Relaxed structures from a DFT study of an O vacancy near the interface of orthorhombic HfO2(100) on amorphous SiO2

They can include metastable forms and reference structures, such as a clean host or a free molecule. Learned potentials proposed many of the starting structures, and made any amorphous part.

A periodic cell (Hf50O173Si37, charge +2), relaxed in r2SCAN:
260
Lattice="11.2608 0 0 0.0512 11.2991 0 0 0 25.829" pbc="T T T"
O 9.63 7.985 0.009
O 2.843 6.006 0.129
O 6.637 1.093 0.183
O 9.224 1.856 0.182
O 4.889 7.662 0.24
O 0.321 6.768 0.328
O 7.217 8.838 0.29
O 4.841 4.17 0.413
O 2.474 10.94 0.375
Hf 9.039 4.103 0.916
Hf 2.374 1.855 0.975
Hf 1.056 4.96 0.974
Hf 3.56 9.331 1.142
Hf 11.247 8.599 1.168
Hf 4.601 5.895 1.296
Hf 6.792 10.69 1.258
Hf 10.399 0.626 1.391
Hf 5.839 2.797 1.358
Hf 8.188 7.378 1.411
O 8.746 10.706 1.726
O 4.19 1.61 1.815
O 10.836 3.646 1.799
O 6.539 6.19 1.869
O 1.852 8.42 1.869
O 0.929 1.086 2.431
O 7.649 3.313 2.395
O 1.984 3.392 2.435
O 5.301 10.043 2.396
O 9.892 7.904 2.546
O 3.173 5.56 2.632
O 8.848 5.578 2.555
O 10.987 10.2 2.64
O 6.439 1.009 2.732
O 4.138 7.869 2.666
O 0.698 6.086 2.931
O 5.269 4.007 3.028
O 7.474 8.626 3.003
O 3.008 10.655 3.004
O 9.741 1.608 3.082
Hf 4.586 0.512 3.619
Hf 0.231 2.833 3.603
Hf 7.023 5.091 3.633
Hf 2.4 7.286 3.615
Hf 9.235 9.664 3.696
Hf 7.903 1.802 4.006
Hf 3.399 4.057 4.008
Hf 10.247 6.279 4.004
Hf 5.63 8.545 3.973
Hf 1.243 10.837 3.964
O 3.465 1.96 4.458
O 10.274 4.211 4.499
O 5.79 6.488 4.475
O 1.226 8.742 4.48
O 8.047 11.046 4.519
O 0.489 1.282 5.003
O 7.252 3.55 5.038
O 9.51 8.078 5.04
O 5.029 10.307 5.021
O 2.723 5.798 5.098
O 1.647 3.532 5.207
O 8.419 5.804 5.191
O 3.905 8.042 5.249
O 10.663 10.339 5.232
O 6.126 1.287 5.301
O 9.109 2.012 5.744
O 4.631 4.238 5.717
O 0.157 6.504 5.712
O 6.895 8.781 5.699
O 2.442 11.037 5.704
Hf 0.05 8.596 6.245
Hf 2.282 1.792 6.262
Hf 9.05 4.067 6.273
Hf 4.543 6.314 6.265
Hf 6.809 10.851 6.27
Hf 10.307 0.626 6.591
Hf 5.816 2.863 6.648
Hf 1.339 5.104 6.639
Hf 8.073 7.39 6.58
Hf 3.624 9.637 6.604
O 6.385 6.193 7.102
O 1.889 8.513 7.124
O 4.094 1.722 7.187
O 10.877 3.947 7.153
O 8.627 10.776 7.151
O 0.818 1.122 7.577
O 9.849 7.922 7.623
O 7.595 3.417 7.694
O 3.129 5.631 7.668
O 5.386 10.194 7.661
O 8.737 5.654 7.815
O 4.25 7.936 7.844
O 10.985 10.161 7.793
O 6.486 1.144 7.941
O 1.969 3.368 7.907
O 0.75 6.228 8.334
O 7.485 8.514 8.343
O 9.725 1.724 8.416
O 5.227 3.933 8.415
O 3.056 10.766 8.362
Hf 2.485 7.382 8.848
Hf 9.174 9.699 8.85
Hf 4.714 0.627 8.944
Hf 0.168 2.871 8.923
Hf 6.91 5.189 8.887
Hf 1.205 10.796 9.118
Hf 10.16 6.39 9.162
Hf 7.885 1.91 9.319
Hf 3.403 4.013 9.324
Hf 5.663 8.664 9.277
O 5.662 6.575 9.669
O 1.209 8.726 9.653
O 10.271 4.327 9.818
O 8.199 11.194 9.928
O 3.505 1.943 9.967
O 0.603 1.221 10.096
O 2.709 5.804 10.229
O 9.554 8.135 10.215
O 10.65 10.341 10.325
O 5.073 10.414 10.289
O 7.262 3.691 10.381
O 8.37 5.943 10.374
O 3.841 8.16 10.514
O 6.141 1.435 10.587
O 1.586 3.519 10.597
O 4.623 4.282 11.036
O 11.274 6.554 11.002
O 6.953 8.909 10.964
O 9.093 2.187 11.137
O 2.234 10.821 11.068
Hf 4.437 6.368 11.417
Hf 0.097 8.653 11.406
Hf 2.16 1.551 11.487
Hf 8.995 4.25 11.478
Hf 6.721 10.927 11.645
Hf 9.967 0.42 11.651
Hf 1.219 5.237 11.818
Hf 8.206 7.515 11.809
Hf 5.885 3.031 12.078
O 6.357 6.33 12.133
Hf 3.416 9.534 12.195
O 1.847 8.262 12.259
O 10.81 3.969 12.492
O 0.283 1.463 12.604
O 8.457 11.027 12.559
O 2.991 5.795 12.796
O 3.474 0.924 12.909
O 9.86 8.145 12.86
O 10.968 10.264 12.898
O 8.757 5.78 12.965
O 6.092 1.247 13.095
O 4.599 7.72 13.124
O 5.201 10.325 13.083
O 1.901 3.251 13.23
O 7.444 3.782 13.193
Si 0.282 2.86 13.398
Si 6.072 7.197 13.545
O 7.265 8.251 13.52
O 4.526 3.374 13.553
O 0.792 5.849 13.745
Si 4.802 0.491 13.761
Si 10.308 9.241 13.997
Si 7.795 5.124 14.126
O 2.677 9.805 14.076
Si 2.278 6.096 14.298
Si 3.158 3.472 14.366
O 6.462 5.991 14.594
O 0.322 8.677 14.799
O 11.019 2.694 14.863
O 2.883 4.855 15.144
Si 1.891 8.887 15.149
O 9.188 9.592 15.104
O 2.561 7.411 15.165
O 4.752 0.645 15.384
O 2.853 2.313 15.456
O 8.663 4.95 15.468
O 0.427 0.294 15.943
Si 11.075 1.762 16.183
Si 4.099 1.802 16.355
O 9.508 7.331 16.387
O 5.058 3.12 16.502
O 9.529 1.541 16.59
Si 9.216 8.918 16.599
Si 9.403 5.748 16.685
O 1.842 9.526 16.654
O 10.806 4.992 16.97
Si 0.601 10.465 17.127
O 0.607 2.631 17.294
O 7.496 3.008 17.303
O 7.8 9.107 17.407
O 10.461 9.649 17.366
Si 6.047 3.559 17.709
O 3.682 1.379 17.873
Si 8.72 2.136 17.85
Si 11.081 3.819 18.068
O 6.126 5.138 18.077
O 8.665 5.559 18.098
O 0.848 0.011 18.479
O 8.154 0.896 18.704
O 9.743 3.096 18.671
Si 7.156 8.877 18.902
O 5.553 2.773 19.032
Si 7.349 5.763 18.976
O 5.565 9.138 19.231
Si 4.253 1.871 19.331
O 0.685 4.395 19.275
O 7.293 7.328 19.292
O 1.399 6.951 19.679
O 8.02 9.83 19.888
Si 8.537 0.033 20.006
Si 0.435 10.967 19.991
O 0.597 9.381 20.081
O 4.764 0.583 20.153
O 10.118 0.069 20.256
Si 1.116 5.496 20.336
O 3.289 2.679 20.377
O 7.456 4.975 20.388
O 3.158 8.83 20.465
Si 1.632 8.277 20.586
Si 4.773 8.858 20.638
O 4.968 4.549 21.042
O 2.482 5.072 21.045
O 1.294 0.426 21.087
O 7.862 0.765 21.264
Si 3.534 3.944 21.4
O 5.235 7.478 21.351
Si 6.468 4.585 21.602
O 0.054 5.652 21.557
Si 4.901 0.268 21.745
O 5.204 9.977 21.754
O 6.845 3.109 22.148
O 1.141 7.965 22.11
Si 6.95 1.514 22.333
O 3.518 0.595 22.494
Si 1.898 0.691 22.547
O 6.455 5.692 22.796
Si 0.424 6.658 22.776
Si 5.472 6.984 22.872
O 3.503 3.688 23.02
O 1.515 2.153 23.139
O 4.061 6.691 23.607
O 1.399 10.902 23.631
O 7.775 1.334 23.729
O 10.343 6.811 23.659
O 1.571 6.159 23.803
O 6.193 8.146 23.766
Si 2.601 2.902 24.121
Si 2.778 6.919 24.588
O 3.423 1.828 25.007
O 2.585 8.435 25.15
Si 7.807 1.907 25.215
Si 10.129 6.441 25.23
Si 5.852 8.662 25.238
Si 1.179 11.076 25.207
O 1.883 3.593 25.47
O 10.622 4.789 25.489
O 7.373 3.421 25.59
O 5.18 10.097 25.6
O 0.606 1.244 25.722
O 8.586 5.891 25.786
O 11.184 10.23 25.813

A periodic cell (Hf50O173Si37, charge +1, net moment 1 μB), relaxed in r2SCAN:
260
Lattice="11.2608 0 0 0.0512 11.2991 0 0 0 25.829" pbc="T T T"
O 6.716 1.05 0.081
O 11.108 10.214 0.057
O 2.86 5.987 0.169
O 4.935 7.602 0.216
O 7.234 8.832 0.246
O 0.355 6.76 0.297
O 9.258 1.918 0.37
O 4.866 4.134 0.376
O 2.399 10.88 0.378
Hf 2.38 1.81 0.976
Hf 9.07 4.106 0.953
Hf 1.089 4.953 0.983
Hf 3.541 9.29 1.095
Hf 11.237 8.557 1.2
Hf 6.798 10.681 1.236
Hf 5.875 2.78 1.318
Hf 4.615 5.837 1.303
Hf 8.187 7.367 1.39
Hf 10.402 0.601 1.464
O 4.22 1.589 1.765
O 10.861 3.685 1.846
O 8.738 10.693 1.751
O 6.553 6.171 1.856
O 1.85 8.403 1.868
O 7.65 3.314 2.399
O 2.006 3.371 2.435
O 5.304 10.04 2.373
O 0.937 1.074 2.457
O 9.873 7.888 2.548
O 3.172 5.55 2.643
O 8.851 5.576 2.563
O 4.143 7.862 2.639
O 6.458 1.006 2.69
O 10.982 10.173 2.683
O 0.699 6.104 2.926
O 5.266 4.012 2.983
O 7.466 8.612 2.98
O 3.008 10.665 3.002
O 9.757 1.611 3.134
Hf 4.592 0.505 3.592
Hf 0.249 2.833 3.621
Hf 7.024 5.091 3.631
Hf 2.408 7.289 3.609
Hf 9.221 9.647 3.713
Hf 7.901 1.802 4.008
Hf 3.407 4.049 4.008
Hf 10.25 6.271 4.014
Hf 5.625 8.547 3.952
Hf 1.253 10.823 3.98
O 3.47 1.951 4.441
O 10.283 4.212 4.512
O 5.783 6.485 4.461
O 1.234 8.736 4.488
O 8.044 11.046 4.513
O 0.493 1.276 5.019
O 7.249 3.55 5.034
O 9.513 8.066 5.041
O 5.03 10.307 4.998
O 2.721 5.797 5.102
O 1.655 3.529 5.206
O 8.416 5.799 5.19
O 3.909 8.042 5.234
O 10.658 10.33 5.248
O 6.128 1.288 5.283
O 4.639 4.239 5.705
O 0.156 6.501 5.717
O 6.903 8.782 5.674
O 2.442 11.034 5.712
O 9.099 2.011 5.755
Hf 2.28 1.788 6.264
Hf 9.05 4.066 6.278
Hf 4.538 6.317 6.26
Hf 0.058 8.594 6.255
Hf 6.807 10.85 6.26
Hf 10.306 0.625 6.598
Hf 5.818 2.862 6.643
Hf 1.342 5.108 6.646
Hf 8.069 7.394 6.58
Hf 3.624 9.632 6.598
O 6.379 6.196 7.094
O 1.897 8.509 7.119
O 8.623 10.774 7.146
O 4.097 1.721 7.164
O 10.879 3.947 7.152
O 0.82 1.124 7.583
O 9.848 7.924 7.62
O 5.379 10.195 7.628
O 7.591 3.42 7.693
O 3.132 5.632 7.674
O 8.73 5.657 7.81
O 4.25 7.935 7.838
O 10.984 10.166 7.8
O 6.486 1.146 7.929
O 1.97 3.368 7.9
O 0.75 6.231 8.336
O 7.481 8.515 8.326
O 9.723 1.725 8.414
O 5.219 3.929 8.407
O 3.053 10.765 8.364
Hf 4.709 0.634 8.929
Hf 0.167 2.872 8.925
Hf 6.902 5.194 8.884
Hf 2.485 7.399 8.857
Hf 9.17 9.701 8.854
Hf 1.205 10.786 9.13
Hf 10.151 6.397 9.158
Hf 7.883 1.912 9.318
Hf 3.394 4.027 9.322
Hf 5.664 8.667 9.274
O 1.199 8.729 9.643
O 5.652 6.566 9.67
O 10.25 4.327 9.797
O 8.2 11.206 9.921
O 3.493 1.947 9.952
O 0.598 1.216 10.098
O 2.701 5.818 10.236
O 9.541 8.139 10.209
O 5.127 10.43 10.221
O 10.644 10.343 10.328
O 7.249 3.698 10.377
O 8.355 5.953 10.37
O 3.848 8.171 10.527
O 6.133 1.447 10.585
O 1.57 3.535 10.583
O 4.603 4.286 11.031
O 11.241 6.545 10.994
O 6.948 8.91 10.953
O 9.093 2.199 11.126
O 2.241 10.814 11.11
Hf 4.429 6.383 11.421
Hf 0.107 8.639 11.404
Hf 2.154 1.559 11.478
Hf 8.991 4.261 11.461
Hf 9.955 0.424 11.648
Hf 6.696 10.922 11.633
Hf 1.216 5.267 11.827
Hf 8.192 7.533 11.819
Hf 5.877 3.038 12.061
O 6.343 6.332 12.142
O 1.782 8.218 12.309
Hf 3.31 9.468 12.303
O 10.799 3.994 12.481
O 8.436 11.037 12.543
O 0.282 1.493 12.611
O 2.981 5.827 12.809
O 3.462 1.045 12.922
O 9.863 8.16 12.856
O 10.966 10.301 12.898
O 8.75 5.785 12.961
O 5.14 10.357 13.044
O 6.074 1.264 13.101
O 1.899 3.324 13.2
O 7.447 3.773 13.17
O 4.588 7.718 13.164
Si 0.289 2.898 13.384
O 7.265 8.238 13.532
O 4.562 3.468 13.565
Si 6.073 7.197 13.558
Si 4.766 0.517 13.738
O 0.773 5.864 13.756
Si 10.296 9.276 13.971
Si 7.783 5.111 14.1
O 2.692 9.878 14.189
Si 3.166 3.571 14.317
Si 2.248 6.163 14.3
O 6.466 5.975 14.603
O 11.05 2.751 14.865
O 0.28 8.757 14.851
O 2.886 4.928 15.144
O 9.138 9.6 15.061
O 2.495 7.465 15.208
Si 1.853 8.961 15.203
O 4.708 0.665 15.371
O 2.847 2.406 15.397
O 8.669 4.882 15.435
O 0.361 0.34 15.961
Si 11.095 1.845 16.194
Si 4.045 1.838 16.301
O 9.454 7.296 16.341
Si 9.152 8.881 16.518
O 5.096 3.064 16.579
Si 9.361 5.714 16.644
O 9.553 1.686 16.65
O 1.735 9.575 16.741
O 10.787 5.042 17.01
Si 0.455 10.495 17.13
O 0.662 2.704 17.295
O 7.711 9.017 17.315
O 10.336 9.634 17.353
O 7.518 2.997 17.538
O 3.454 1.453 17.773
Si 6.009 3.398 17.869
Si 8.82 2.193 17.984
O 8.552 5.504 18.015
Si 11.172 3.896 18.095
O 6.023 4.963 18.336
O 0.505 0.094 18.503
O 8.332 0.913 18.82
O 9.867 3.164 18.78
Si 7.075 8.76 18.781
Si 7.335 5.675 19.021
O 5.487 2.41 19.061
O 5.431 8.819 19.071
O 0.867 4.54 19.21
Si 4.04 1.718 19.267
O 7.32 7.263 19.303
O 1.798 7.016 19.807
O 7.679 9.852 19.8
O 4.096 0.214 19.867
O 0.744 9.4 19.969
Si 0.225 10.922 20.006
Si 8.422 11.247 20.097
O 3.282 2.557 20.441
Si 1.396 5.517 20.352
O 7.575 4.981 20.46
O 9.957 10.933 20.457
Si 4.929 8.622 20.587
Si 1.675 8.351 20.682
O 3.235 9.121 20.716
O 2.762 5.011 20.997
O 0.979 0.484 21.105
O 5.204 4.165 21.199
Si 3.959 10.731 21.226
O 7.682 0.711 21.349
O 5.166 7.268 21.361
Si 3.674 3.786 21.465
O 0.285 5.693 21.521
O 5.308 9.91 21.526
Si 6.679 4.515 21.724
O 1.092 8.076 22.152
Si 8.309 1.902 22.279
O 3.172 0.168 22.395
O 7.352 3.203 22.353
Si 1.607 0.655 22.578
O 6.533 5.677 22.85
Si 0.478 6.678 22.803
Si 5.481 6.894 22.946
O 1.463 2.157 23.115
O 3.508 3.585 23.065
O 10.368 6.744 23.636
O 4.096 6.569 23.661
O 6.144 8.163 23.715
O 1.083 10.904 23.659
O 8.315 1.336 23.806
O 1.64 6.207 23.792
Si 2.576 2.82 24.157
Si 2.829 6.919 24.66
O 3.306 1.651 24.96
O 2.679 8.46 25.101
Si 10.153 6.413 25.241
Si 5.852 8.649 25.226
Si 7.94 1.901 25.252
Si 1.082 11.06 25.261
O 1.913 3.551 25.493
O 10.648 4.767 25.498
O 7.426 3.401 25.569
O 5.173 10.073 25.59
O 0.553 1.236 25.767
O 8.6 5.87 25.778
O 9.646 7.957 25.824

A periodic cell (Hf50O173Si37, charge +1, net moment 1 μB), relaxed in r2SCAN:
260
Lattice="11.2608 0 0 0.0512 11.2991 0 0 0 25.829" pbc="T T T"
O 6.697 1.054 0.142
O 11.114 10.212 0.057
O 2.868 5.986 0.163
O 4.944 7.598 0.213
O 7.242 8.829 0.248
O 9.268 1.894 0.32
O 0.362 6.76 0.295
O 4.864 4.128 0.39
O 2.407 10.878 0.375
Hf 9.072 4.101 0.944
Hf 2.382 1.811 0.979
Hf 1.094 4.953 0.985
Hf 3.543 9.285 1.091
Hf 11.239 8.555 1.2
Hf 5.867 2.776 1.341
Hf 4.616 5.837 1.305
Hf 6.799 10.664 1.26
Hf 8.191 7.36 1.391
Hf 10.405 0.6 1.462
O 4.213 1.587 1.784
O 10.861 3.672 1.839
O 8.743 10.696 1.757
O 6.557 6.167 1.86
O 1.853 8.399 1.865
O 7.655 3.305 2.403
O 2.003 3.368 2.44
O 5.293 10.033 2.381
O 0.938 1.07 2.459
O 9.873 7.886 2.549
O 3.168 5.544 2.639
O 8.856 5.57 2.558
O 4.145 7.852 2.637
O 6.45 0.995 2.718
O 10.985 10.171 2.681
O 0.698 6.101 2.924
O 5.268 4.011 2.999
O 7.463 8.624 2.971
O 3.004 10.659 3.008
O 9.755 1.609 3.128
Hf 4.584 0.499 3.603
Hf 0.248 2.83 3.621
Hf 7.029 5.086 3.633
Hf 2.409 7.286 3.608
Hf 9.225 9.647 3.714
Hf 7.901 1.797 4.015
Hf 3.406 4.047 4.012
Hf 10.252 6.268 4.014
Hf 5.625 8.542 3.955
Hf 1.252 10.821 3.983
O 3.471 1.951 4.45
O 10.283 4.209 4.511
O 5.787 6.482 4.462
O 1.233 8.731 4.487
O 8.05 11.042 4.52
O 0.492 1.275 5.021
O 7.249 3.547 5.038
O 9.514 8.063 5.041
O 5.033 10.302 5.005
O 2.723 5.795 5.101
O 1.654 3.528 5.209
O 8.418 5.797 5.189
O 3.91 8.039 5.234
O 10.661 10.327 5.249
O 6.132 1.284 5.297
O 4.638 4.237 5.711
O 0.157 6.497 5.717
O 6.906 8.778 5.673
O 2.445 11.033 5.713
O 9.103 2.009 5.756
Hf 2.281 1.787 6.268
Hf 9.052 4.063 6.279
Hf 4.54 6.314 6.262
Hf 0.06 8.59 6.255
Hf 6.81 10.845 6.266
Hf 10.309 0.622 6.6
Hf 5.819 2.86 6.648
Hf 1.343 5.105 6.648
Hf 8.071 7.391 6.58
Hf 3.626 9.629 6.601
O 6.381 6.193 7.095
O 1.9 8.505 7.117
O 8.626 10.773 7.149
O 4.098 1.72 7.17
O 10.881 3.944 7.153
O 0.821 1.121 7.586
O 9.85 7.921 7.62
O 5.381 10.192 7.632
O 7.594 3.417 7.695
O 3.134 5.63 7.675
O 8.732 5.654 7.809
O 4.253 7.932 7.838
O 10.988 10.162 7.799
O 6.487 1.144 7.937
O 1.971 3.366 7.903
O 0.753 6.23 8.336
O 7.483 8.513 8.325
O 9.726 1.723 8.415
O 5.222 3.927 8.412
O 3.056 10.761 8.365
Hf 4.711 0.632 8.933
Hf 0.17 2.869 8.926
Hf 6.904 5.192 8.886
Hf 2.489 7.395 8.858
Hf 9.173 9.699 8.855
Hf 1.207 10.784 9.13
Hf 10.153 6.395 9.157
Hf 7.886 1.91 9.32
Hf 3.397 4.024 9.326
Hf 5.667 8.665 9.277
O 1.203 8.727 9.641
O 5.655 6.565 9.672
O 10.253 4.325 9.796
O 8.204 11.204 9.922
O 3.495 1.945 9.956
O 0.6 1.214 10.1
O 2.704 5.816 10.237
O 9.545 8.136 10.207
O 5.129 10.428 10.225
O 10.647 10.341 10.325
O 7.252 3.696 10.378
O 8.357 5.952 10.367
O 3.852 8.168 10.528
O 6.137 1.445 10.59
O 1.572 3.534 10.585
O 4.606 4.284 11.035
O 11.245 6.543 10.993
O 6.953 8.909 10.952
O 9.098 2.198 11.126
O 2.243 10.812 11.111
Hf 4.432 6.381 11.424
Hf 0.113 8.637 11.4
Hf 2.156 1.556 11.481
Hf 8.995 4.26 11.459
Hf 9.96 0.423 11.645
Hf 6.701 10.92 11.636
Hf 1.22 5.267 11.829
Hf 8.197 7.532 11.817
Hf 5.88 3.036 12.065
O 6.348 6.331 12.142
O 1.787 8.214 12.307
Hf 3.313 9.467 12.305
O 10.803 3.993 12.481
O 8.443 11.036 12.543
O 0.284 1.493 12.613
O 2.984 5.826 12.812
O 3.465 1.038 12.923
O 9.868 8.161 12.853
O 10.978 10.3 12.89
O 8.755 5.785 12.954
O 5.145 10.353 13.045
O 6.077 1.261 13.106
O 1.903 3.321 13.203
O 7.453 3.772 13.17
O 4.593 7.716 13.167
Si 0.292 2.898 13.385
O 7.271 8.237 13.531
O 4.564 3.465 13.567
Si 6.079 7.196 13.558
Si 4.769 0.511 13.74
O 0.776 5.862 13.758
Si 10.305 9.279 13.964
Si 7.791 5.112 14.097
O 2.695 9.874 14.191
Si 3.169 3.568 14.321
Si 2.251 6.161 14.303
O 6.475 5.974 14.602
O 0.282 8.756 14.848
O 11.052 2.755 14.866
O 9.145 9.617 15.046
O 2.889 4.925 15.147
O 2.496 7.463 15.212
Si 1.854 8.96 15.206
O 4.706 0.654 15.373
O 2.853 2.402 15.4
O 8.688 4.886 15.423
O 0.372 0.351 15.967
Si 11.106 1.856 16.2
Si 4.049 1.829 16.303
O 9.446 7.312 16.332
Si 9.148 8.899 16.502
O 5.108 3.049 16.575
Si 9.371 5.728 16.631
O 9.568 1.696 16.663
O 1.732 9.576 16.743
O 10.802 5.068 17.003
Si 0.454 10.502 17.133
O 0.676 2.724 17.291
O 7.697 9.052 17.276
O 10.331 9.647 17.346
O 7.528 2.997 17.545
O 3.46 1.45 17.778
Si 6.016 3.393 17.864
Si 8.839 2.211 17.997
O 8.554 5.502 17.993
Si 11.188 3.92 18.088
O 6.02 4.963 18.311
O 0.503 0.099 18.507
Si 7.08 8.785 18.748
O 8.362 0.935 18.843
O 9.886 3.193 18.779
Si 7.33 5.691 18.983
O 5.492 2.415 19.064
O 5.443 8.866 19.075
O 0.888 4.566 19.199
O 7.305 7.278 19.234
Si 4.043 1.725 19.271
O 1.823 7.035 19.814
O 7.74 9.838 19.768
O 4.106 0.227 19.883
O 0.761 9.415 19.984
Si 0.239 10.937 20.018
Si 8.449 11.246 20.098
O 3.284 2.57 20.44
O 7.569 5.037 20.436
Si 1.409 5.535 20.35
O 9.978 10.962 20.491
Si 4.953 8.644 20.591
Si 1.695 8.367 20.694
O 3.257 9.135 20.733
O 2.766 5.021 21.009
O 1.009 0.501 21.104
O 5.208 4.175 21.19
Si 3.977 10.746 21.245
O 7.647 0.649 21.325
O 5.197 7.284 21.355
Si 3.68 3.796 21.467
O 0.291 5.712 21.512
O 5.331 9.927 21.539
Si 6.693 4.532 21.69
O 7.431 3.208 22.225
O 1.109 8.085 22.162
O 3.186 0.173 22.417
Si 7.177 1.631 22.501
Si 1.619 0.663 22.585
O 6.544 5.67 22.843
Si 0.488 6.685 22.802
Si 5.498 6.894 22.941
O 1.48 2.163 23.124
O 3.525 3.59 23.069
O 4.108 6.574 23.649
O 10.379 6.748 23.637
O 6.161 8.16 23.717
O 1.087 10.909 23.659
O 8.134 1.317 23.791
O 1.65 6.204 23.787
Si 2.593 2.826 24.164
Si 2.84 6.917 24.652
O 3.325 1.66 24.97
O 2.69 8.457 25.095
Si 10.16 6.411 25.239
Si 5.861 8.646 25.227
Si 7.911 1.887 25.271
Si 1.088 11.059 25.261
O 1.921 3.553 25.497
O 10.653 4.768 25.501
O 7.414 3.393 25.586
O 5.184 10.069 25.594
O 0.564 1.235 25.77
O 8.603 5.866 25.773
O 9.65 7.953 25.826
